Calculated properties

| Crystal | Space group | Method | Result |
|---|---|---|---|
| intermetallic CaIn2Ga | I4/mmm, No. 139 | DFT-r2SCAN | mean Bader basin volume (Ca) 14.3 Å³; mean Bader basin volume (In) 29.0 Å³; mean Bader basin volume (Ga) 24.3 Å³ |
| barium titanium oxide (Ba3TiO5) | I4/mcm, No. 140 | DFT-r2SCAN | mean Bader basin volume (Ba) 23.6 Å³; mean Bader basin volume (Ti) 8.1 Å³; mean Bader basin volume (O) 16.0 Å³ |
| C12H13N3O4S | P-1, No. 2 | r2SCAN+rVV10 | mean Bader basin volume (C) 8.7 Å³; mean Bader basin volume (H) 5.8 Å³; mean Bader basin volume (O) 15.9 Å³; mean Bader basin volume (N) 10.4 Å³; mean Bader basin volume (S) 31.9 Å³ |
| C8H10Cl2MnN4O2 | C2/c, No. 15 | r2SCAN+rVV10 | mean Bader basin volume (Mn) 10.9 Å³; mean Bader basin volume (C) 9.0 Å³; mean Bader basin volume (O) 18.7 Å³; mean Bader basin volume (N) 13.3 Å³; mean Bader basin volume (H) 4.5 Å³; mean Bader basin volume (Cl) 33.4 Å³ |
| CaAg5SbO6 | P-31c, No. 163 | DFT-r2SCAN | mean Bader basin volume (Ag) 18.2 Å³; mean Bader basin volume (Ca) 11.6 Å³; mean Bader basin volume (Sb) 9.2 Å³; mean Bader basin volume (O) 12.5 Å³ |
| intermetallic Mn2CoAl | P4mm, No. 99 | DFT-r2SCAN | mean Bader basin volume (Mn) 13.3 Å³; mean Bader basin volume (Co) 15.9 Å³; mean Bader basin volume (Al) 8.7 Å³ |
| intermetallic FeCu5Al2 | P4/mmm, No. 123 | DFT-r2SCAN | mean Bader basin volume (Fe) 13.2 Å³; mean Bader basin volume (Cu) 13.9 Å³; mean Bader basin volume (Al) 7.3 Å³ |
| intermetallic Sr2Au3Ga6 | P-62m, No. 189 | DFT-r2SCAN | mean Bader basin volume (Sr) 18.7 Å³; mean Bader basin volume (Au) 28.0 Å³; mean Bader basin volume (Ga) 18.9 Å³ |
| rubidium scandium uranium telluride (Rb2Sc2UTe6) | C2/m, No. 12 | r2SCAN+rVV10 | mean Bader basin volume (Rb) 30.4 Å³; mean Bader basin volume (Sc) 12.0 Å³; mean Bader basin volume (U) 22.6 Å³; mean Bader basin volume (Te) 47.9 Å³ |
| cesium cobalt rhodium fluoride (CsCoRhF6) | Imma, No. 74 | r2SCAN+U | mean Bader basin volume (Cs) 37.8 Å³; mean Bader basin volume (Co) 9.0 Å³; mean Bader basin volume (Rh) 12.1 Å³; mean Bader basin volume (F) 14.0 Å³ |
| yttrium palladium telluride (Y5PdTe4) | I4/m, No. 87 | r2SCAN+rVV10 | mean Bader basin volume (Y) 17.0 Å³; mean Bader basin volume (Pd) 37.4 Å³; mean Bader basin volume (Te) 40.3 Å³ |
| calcium tin sulfide (CaSn3S4) | Pm, No. 6 | r2SCAN+rVV10 | mean Bader basin volume (Ca) 14.0 Å³; mean Bader basin volume (Sn) 22.2 Å³; mean Bader basin volume (S) 27.9 Å³ |
| intermetallic Ti5Mn4Pt | P4/mmm, No. 123 | DFT-r2SCAN | mean Bader basin volume (Ti) 10.1 Å³; mean Bader basin volume (Mn) 16.8 Å³; mean Bader basin volume (Pt) 21.3 Å³ |
| Cs4Re6(CN)4S9 | P-1, No. 2 | r2SCAN+rVV10 | mean Bader basin volume (Cs) 38.4 Å³; mean Bader basin volume (Re) 13.2 Å³; mean Bader basin volume (C) 12.2 Å³; mean Bader basin volume (N) 24.2 Å³; mean Bader basin volume (S) 28.6 Å³ |
| Ba2YMgTe5 | Cmc21 | r2SCAN+rVV10 | mean Bader basin volume (Ba) 28.4 Å³; mean Bader basin volume (Y) 16.7 Å³; mean Bader basin volume (Mg) 7.4 Å³; mean Bader basin volume (Te) 47.8 Å³ |
| intermetallic TaNb12Al3 | Pmmm, No. 47 | DFT-r2SCAN | mean Bader basin volume (Ta) 19.9 Å³; mean Bader basin volume (Nb) 17.9 Å³; mean Bader basin volume (Al) 15.9 Å³ |
| ordered YMg0.75Zn0.25 | P4/mmm, No. 123 | DFT-r2SCAN | mean Bader basin volume (Y) 22.2 Å³; mean Bader basin volume (Mg) 30.2 Å³; mean Bader basin volume (Zn) 31.8 Å³ |
| Cs2TiTa6O18 | P-3m1 | DFT-r2SCAN | mean Bader basin volume (Cs) 38.2 Å³; mean Bader basin volume (Ti) 6.8 Å³; mean Bader basin volume (Ta) 9.3 Å³; mean Bader basin volume (O) 14.7 Å³ |
| intermetallic CrPt12Ga3 | P4/mmm, No. 123 | DFT-r2SCAN | mean Bader basin volume (Cr) 9.4 Å³; mean Bader basin volume (Pt) 16.5 Å³; mean Bader basin volume (Ga) 10.3 Å³ |
| intermetallic Mn2Pd5Pt5 | C2/m, No. 12 | DFT-r2SCAN | mean Bader basin volume (Mn) 9.9 Å³; mean Bader basin volume (Pd) 14.7 Å³; mean Bader basin volume (Pt) 17.2 Å³ |
| strontium ruthenium copper nitride (Sr2RuCuN) | P4/mmm, No. 123 | DFT-r2SCAN | mean Bader basin volume (Sr) 19.1 Å³; mean Bader basin volume (Ru) 26.9 Å³; mean Bader basin volume (Cu) 30.1 Å³; mean Bader basin volume (N) 13.1 Å³ |
| C10H13NO | P21 | r2SCAN+rVV10 | mean Bader basin volume (C) 10.1 Å³; mean Bader basin volume (H) 6.5 Å³; mean Bader basin volume (O) 16.6 Å³; mean Bader basin volume (N) 13.1 Å³ |
| Sr3Au4Si2 | C2/m | DFT-r2SCAN | mean Bader basin volume (Sr) 19.2 Å³; mean Bader basin volume (Au) 30.6 Å³; mean Bader basin volume (Si) 22.5 Å³ |
| zirconium titanium gallium nitride (Zr2Ti4Ga3N3) | C2/c, No. 15 | DFT-r2SCAN | mean Bader basin volume (Zr) 14.7 Å³; mean Bader basin volume (Ti) 9.6 Å³; mean Bader basin volume (Ga) 20.4 Å³; mean Bader basin volume (N) 11.6 Å³ |